Simulation summary

binary-encounter-Bethe (BEB) theory on Hartree-Fock orbitals with an ωB97M-V threshold run on gaseous TeH(SiMe3), name: hydrido(trimethylsilyl)tellurium (remark: not checked against measurements) finished: total ionization cross section at an incident electron energy of 70 eV = 17.6 Å², total ionization cross section at an incident electron energy of 100 eV = 16.5 Å², total ionization cross section at an incident electron energy of 200 eV = 12.4 Å², total ionization cross section at an incident electron energy of 500 eV = 7.00 Å², total ionization cross section at an incident electron energy of 1000 eV = 4.17 Å²
binary-encounter-Bethe (BEB) theory on Hartree-Fock orbitals with an ωB97M-V threshold run on gaseous RuH2Cl, name: chlorodihydridoruthenium (remark: not checked against measurements; Hartree-Fock's electronic state may differ from DFT's; a species has a lower, rearranged form) finished: total ionization cross section at an incident electron energy of 70 eV = 9.49 Å², total ionization cross section at an incident electron energy of 100 eV = 9.21 Å², total ionization cross section at an incident electron energy of 200 eV = 7.35 Å², total ionization cross section at an incident electron energy of 500 eV = 4.34 Å², total ionization cross section at an incident electron energy of 1000 eV = 2.64 Å²
binary-encounter-Bethe (BEB) theory on Hartree-Fock orbitals with an ωB97M-V threshold run on gaseous Si(NCO)2, name: bis(isocyanato)silicon (remark: not checked against measurements) finished: total ionization cross section at an incident electron energy of 70 eV = 10.5 Å², total ionization cross section at an incident electron energy of 100 eV = 10.6 Å², total ionization cross section at an incident electron energy of 200 eV = 8.83 Å², total ionization cross section at an incident electron energy of 500 eV = 5.41 Å², total ionization cross section at an incident electron energy of 1000 eV = 3.34 Å²
binary-encounter-Bethe (BEB) theory on Hartree-Fock orbitals with an ωB97M-V threshold run on gaseous Al(vinyl)3, name: trivinylaluminium (remark: not checked against measurements) finished: total ionization cross section at an incident electron energy of 70 eV = 17.5 Å², total ionization cross section at an incident electron energy of 100 eV = 16.8 Å², total ionization cross section at an incident electron energy of 200 eV = 13.0 Å², total ionization cross section at an incident electron energy of 500 eV = 7.49 Å², total ionization cross section at an incident electron energy of 1000 eV = 4.51 Å²
binary-encounter-Bethe (BEB) theory on Hartree-Fock orbitals with an ωB97M-V threshold run on gaseous PtBr, name: platinum monobromide (remark: not checked against measurements; its ionization threshold is unsure; Hartree-Fock's electronic state may differ from DFT's) finished: total ionization cross section at an incident electron energy of 70 eV = 10.8 Å², total ionization cross section at an incident electron energy of 100 eV = 10.3 Å², total ionization cross section at an incident electron energy of 200 eV = 8.07 Å², total ionization cross section at an incident electron energy of 500 eV = 4.71 Å², total ionization cross section at an incident electron energy of 1000 eV = 2.85 Å²
binary-encounter-Bethe (BEB) theory on Hartree-Fock orbitals with an ωB97M-V threshold run on gaseous WOI2, name: diiodooxotungsten (remark: not checked against measurements; its ionization threshold is unsure; Hartree-Fock's electronic state may differ from DFT's) finished: total ionization cross section at an incident electron energy of 70 eV = 15.0 Å², total ionization cross section at an incident electron energy of 100 eV = 14.1 Å², total ionization cross section at an incident electron energy of 200 eV = 10.8 Å², total ionization cross section at an incident electron energy of 500 eV = 6.17 Å², total ionization cross section at an incident electron energy of 1000 eV = 3.70 Å²
binary-encounter-Bethe (BEB) theory on Hartree-Fock orbitals with an ωB97M-V threshold run on gaseous Mg(SH)2, name: bis(sulfanyl)magnesium (remark: not checked against measurements) finished: total ionization cross section at an incident electron energy of 70 eV = 11.1 Å², total ionization cross section at an incident electron energy of 100 eV = 10.1 Å², total ionization cross section at an incident electron energy of 200 eV = 7.39 Å², total ionization cross section at an incident electron energy of 500 eV = 4.05 Å², total ionization cross section at an incident electron energy of 1000 eV = 2.39 Å²
binary-encounter-Bethe (BEB) theory on Hartree-Fock orbitals with an ωB97M-V threshold run on gaseous SiClBrI, name: bromochloroiodosilyl radical (remark: not checked against measurements) finished: total ionization cross section at an incident electron energy of 70 eV = 14.7 Å², total ionization cross section at an incident electron energy of 100 eV = 13.6 Å², total ionization cross section at an incident electron energy of 200 eV = 10.1 Å², total ionization cross section at an incident electron energy of 500 eV = 5.62 Å², total ionization cross section at an incident electron energy of 1000 eV = 3.33 Å²
binary-encounter-Bethe (BEB) theory on Hartree-Fock orbitals with an ωB97M-V threshold run on gaseous ZrF2Cl, name: chlorodifluorozirconium (remark: not checked against measurements; Hartree-Fock's electronic state may differ from DFT's) finished: total ionization cross section at an incident electron energy of 70 eV = 8.46 Å², total ionization cross section at an incident electron energy of 100 eV = 8.57 Å², total ionization cross section at an incident electron energy of 200 eV = 7.25 Å², total ionization cross section at an incident electron energy of 500 eV = 4.50 Å², total ionization cross section at an incident electron energy of 1000 eV = 2.80 Å²
binary-encounter-Bethe (BEB) theory on Hartree-Fock orbitals with an ωB97M-V threshold run on gaseous SnH3(NHMe), name: trihydrido(methylamido)tin (remark: not checked against measurements) finished: total ionization cross section at an incident electron energy of 70 eV = 10.3 Å², total ionization cross section at an incident electron energy of 100 eV = 9.85 Å², total ionization cross section at an incident electron energy of 200 eV = 7.56 Å², total ionization cross section at an incident electron energy of 500 eV = 4.32 Å², total ionization cross section at an incident electron energy of 1000 eV = 2.59 Å²
binary-encounter-Bethe (BEB) theory on Hartree-Fock orbitals with an ωB97M-V threshold run on gaseous Ti(SiH3)Cl3, name: trichloro(silyl)titanium (remark: not checked against measurements; Hartree-Fock's electronic state may differ from DFT's) finished: total ionization cross section at an incident electron energy of 70 eV = 16.1 Å², total ionization cross section at an incident electron energy of 100 eV = 15.5 Å², total ionization cross section at an incident electron energy of 200 eV = 12.0 Å², total ionization cross section at an incident electron energy of 500 eV = 6.95 Å², total ionization cross section at an incident electron energy of 1000 eV = 4.18 Å²
binary-encounter-Bethe (BEB) theory on Hartree-Fock orbitals with an ωB97M-V threshold run on gaseous SiH(OEt), name: ethoxohydridosilicon (remark: not checked against measurements) finished: total ionization cross section at an incident electron energy of 70 eV = 10.4 Å², total ionization cross section at an incident electron energy of 100 eV = 10.0 Å², total ionization cross section at an incident electron energy of 200 eV = 7.92 Å², total ionization cross section at an incident electron energy of 500 eV = 4.63 Å², total ionization cross section at an incident electron energy of 1000 eV = 2.80 Å²
binary-encounter-Bethe (BEB) theory on Hartree-Fock orbitals with an ωB97M-V threshold run on gaseous InH2(NHtBu), name: (tert-butylamido)dihydridoindium (remark: not checked against measurements) finished: total ionization cross section at an incident electron energy of 70 eV = 17.8 Å², total ionization cross section at an incident electron energy of 100 eV = 17.4 Å², total ionization cross section at an incident electron energy of 200 eV = 14.0 Å², total ionization cross section at an incident electron energy of 500 eV = 8.34 Å², total ionization cross section at an incident electron energy of 1000 eV = 5.11 Å²
binary-encounter-Bethe (BEB) theory on Hartree-Fock orbitals with an ωB97M-V threshold run on gaseous InMe2(SiCl3), name: dimethyl(trichlorosilyl)indium (remark: not checked against measurements) finished: total ionization cross section at an incident electron energy of 70 eV = 21.5 Å², total ionization cross section at an incident electron energy of 100 eV = 20.8 Å², total ionization cross section at an incident electron energy of 200 eV = 16.4 Å², total ionization cross section at an incident electron energy of 500 eV = 9.59 Å², total ionization cross section at an incident electron energy of 1000 eV = 5.82 Å²
binary-encounter-Bethe (BEB) theory on Hartree-Fock orbitals with an ωB97M-V threshold run on gaseous Si(SiH3)Cl2, name: dichloro(silyl)silicon (remark: not checked against measurements) finished: total ionization cross section at an incident electron energy of 70 eV = 13.4 Å², total ionization cross section at an incident electron energy of 100 eV = 12.6 Å², total ionization cross section at an incident electron energy of 200 eV = 9.51 Å², total ionization cross section at an incident electron energy of 500 eV = 5.34 Å², total ionization cross section at an incident electron energy of 1000 eV = 3.18 Å²
binary-encounter-Bethe (BEB) theory on Hartree-Fock orbitals with an ωB97M-V threshold run on gaseous TeHPh, name: hydrido(phenyl)tellurium (remark: not checked against measurements) finished: total ionization cross section at an incident electron energy of 70 eV = 18.0 Å², total ionization cross section at an incident electron energy of 100 eV = 17.1 Å², total ionization cross section at an incident electron energy of 200 eV = 13.1 Å², total ionization cross section at an incident electron energy of 500 eV = 7.51 Å², total ionization cross section at an incident electron energy of 1000 eV = 4.51 Å²